- CuZn2IrO6(001) [P2_1/c], top layer Zn, then O: DFT (r2SCAN) surface relaxation Δz of the outer Zn atoms (relative to the slab center, outward positive) -0.47 angstrom
- CeCo3B2(10-11) [P6/mmm], top layer a half layer of Co, then B: DFT (r2SCAN) surface relaxation Δz of the outer Co atoms (relative to the slab center, outward positive) -0.33 angstrom
- Sc3Zr2Co2(20-1) [C2/m], top layer Zr, then Sc: DFT (r2SCAN) surface relaxation Δz of the outer Zr atoms (relative to the slab center, outward positive) -0.34 angstrom
- AlRhO3 [P63/mmc], (10-11) surface, ending in half a plane of Rh over 2 O: DFT (r2SCAN) surface relaxation Δz of the outer Rh atoms (relative to the slab center, outward positive) -0.41 angstrom
- palladium selenate (PdSeO4) [C2/c], (11-1)-oriented surface, top layer O (out of SeO2), then SeO (out of SeO2) and O: DFT (r2SCAN) surface relaxation Δz of the outer O atoms (relative to the slab center, outward positive) -0.88 angstrom
- RhSn2(110) [I4/mcm], top layer a half layer of Sn, then Sn: DFT (r2SCAN) surface relaxation Δz of the outer Sn atoms (relative to the slab center, outward positive) -0.09 angstrom
- Sc2TaRu3(130) [Cmmm], top layer a half layer of Ru, then Sc2Ta: DFT (r2SCAN) surface relaxation Δz of the outer Ru atoms (relative to the slab center, outward positive) -0.30 angstrom
- GeSiO4 [P3121], (01-12) surface, ending in O over O: DFT (r2SCAN) surface relaxation Δz of the outer O atoms (relative to the slab center, outward positive) -0.95 angstrom
- Fe2VSi(100) [Fm-3m], top layer a half layer of Fe, then VSi: DFT (r2SCAN) surface relaxation Δz of the outer Fe atoms (relative to the slab center, outward positive) -0.05 angstrom
- MgPtSi(100) [Pnma], top layer a half layer of Mg, then a half layer of Mg and Pt: DFT (r2SCAN) surface relaxation Δz of the outer Mg atoms (relative to the slab center, outward positive) -0.33 angstrom
- ZrCo2Si2(103) [I4/mmm], top layer Co, then Si: DFT (r2SCAN) surface relaxation Δz of the outer Co atoms (relative to the slab center, outward positive) -0.24 angstrom
- malayaite (CaSnSiO5), (100)-oriented surface, top layer O, then O and CaSnSiO: DFT (r2SCAN) surface relaxation Δz of the outer O atoms (relative to the slab center, outward positive) -0.17 angstrom